First-principles data

Ta2RuN (space group #187); r²SCAN+rVV10; calculated E_gap: 0.00 eV
Ti5W4 (space group #164); r2SCAN meta-GGA; calculated E_gap: 0.00 eV
AsAt3 (space group #148), under 3 GPa pressure; DFT (PBEsol); calculated E_gap: 1.26 eV
In6AlN7 (space group #160); B3LYP+SOC; calculated E_gap: 1.18 eV
beta-tin Ge (space group I41/amd); HSE06 hybrid DFT; calculated E_gap: 0.00 eV
Ti5WGa2 (space group #139); LDA (VWN); calculated E_gap: 0.00 eV
Ca2SiGeO6 (space group #225), using the Sr2SiGeO6 cell parameters; DD-r²SCANH; calculated E_gap: 4.48 eV
Zr3Ti3Ge2As (space group P-62m), -1% biaxial strain in the (0001) plane; DFT (PBEsol); calculated E_gap: 0.00 eV
Ca2HfZrSbP3 (space group Pm), at 4 GPa; SCAN+rVV10; calculated E_gap: 0.00 eV
ZnAsSe2S (space group #2); rVV10; calculated E_gap: 0.55 eV
chalcostibite CuSbS2 (space group #62), +3% [100] uniaxial strain; DD-r²SCANH; calculated E_gap: 1.43 eV [lab value: unstrained CuSbS2 (Pnma): band gap = 1.5 eV]
Si3Ge (space group #225), using the Ga3Ge cell parameters; vdW-DF-cx; calculated E_gap: 0.00 eV